* awaruite (Ni$_3$Fe), Be dopant on a Fe site, 1-in-8 replacement: MACE-MPA-0 (machine-learned potential) energy of substitution -0.30 eV
* Al2 As3 In2 Sb1 (space group #156), Se dopant on a Sb site, 1-in-4 replacement: PET-OMAD-S (machine-learned potential) energy of substitution -0.90 eV
* ordered HfS$_{0.8}$Se$_{1.2}$ (space group #2), Cl dopant on a S site (site 2 of 2), 1-in-8 replacement: r²SCAN+D3(BJ) energy of substitution 0.06 eV
* Ag2HgGeSSe3 (space group Cm), Ga substituting for Ge, 1 in 4: DFT (PBEsol) energy of substitution -0.43 eV
* B2 NiMn (space group #221), Au dopant on a Ni site, 1-in-16 replacement: DFT (PBEsol) energy of substitution 0.62 eV
* Hf3S2Te4 (space group P3m1), As substituting for Te (site 1 of 4), 1 in 16: rVV10 energy of substitution 0.61 eV
* Hg3 Mg1 Se2 Te2 (space group #35), S dopant on a Se site, 1-in-8 replacement: hybrid DFT (HSE06) (remark: doubtful: it includes the strain energy of another functional's geometry) energy of substitution 0.11 eV
* Au1 Pt4 Sn1 (space group #11), Ag dopant on a Pt site (next to 1 Au, 10 Pt and 1 Sn), 1-in-16 replacement: DFT (PBEsol) energy of substitution 0.02 eV